DFT results

formula; case; theory; result
one Nb dopant at a first-layer Pt lattice site of the Pt(111) slab; -; rev-vdW-DF2; "height h of Nb above the top atoms of the bare surface -0.11 Å; distance of Nb from the ideal lattice position 0.11 Å; Nb–Pt nearest-neighbour distance 2.67 Å; QTAIM charge of Nb 1.57 e; maximum displacement of the host atoms 0.07 Å"
Nb substituting for one Ni atom at a depth of 0.1 Å in Ni/Si-terminated NiSi(010); c > a > b cell setting; rev-vdW-DF2; "height h of Nb above the top atoms of the bare surface 0.40 Å; distance of Nb from the ideal lattice position 0.77 Å; Nb–Si nearest-neighbour distance 2.48 Å; Nb–Ni nearest-neighbour distance 2.70 Å; QTAIM charge of Nb 0.81 e; maximum displacement of the host atoms 0.23 Å"
Nb_W defect 1.5 Å below the W(100) surface; -; rev-vdW-DF2; "height h of Nb above the top atoms of the bare surface -1.44 Å; distance of Nb from the ideal lattice position 0.03 Å; Nb–W nearest-neighbour distance 2.54 Å; QTAIM charge of Nb 0.66 e; maximum displacement of the host atoms 0.07 Å"
one Nb dopant at a first-layer Pd lattice site of the Pd(100) slab; -; rev-vdW-DF2; "height h of Nb above the top atoms of the bare surface -0.17 Å; distance of Nb from the ideal lattice position 0.17 Å; Nb–Pd nearest-neighbour distance 2.61 Å; QTAIM charge of Nb 1.37 e; maximum displacement of the host atoms 0.16 Å"
Nb_Ru defect 2.3 Å below the Ru(10-11) surface; -; rev-vdW-DF2; "height h of Nb above the top atoms of the bare surface -2.23 Å; distance of Nb from the ideal lattice position 0.05 Å; Nb–Ru nearest-neighbour distance 2.55 Å; QTAIM charge of Nb 1.23 e; maximum displacement of the host atoms 0.08 Å"